Calculated properties

Compound & System & Method & Remark & Harmonic frequency [cm-1] \\
\hline
amorphous SiO2 with 4.1 OH per nm² & band of the symmetric Si-Cl stretch of Cl bonded to Si (one mode per cell) at the reacting site before the step O-H* + O-SiCl3* → (O)2SiCl2* + HCl (earlier: SiCl4 binds at O-H and loses Cl as HCl), 1.5 nm² cell & PBEsol & such values missed their lab check in r2SCAN+rVV10; one small patch, and a learned potential made the glass; less sure, as it couples to atoms that were held & 448 \\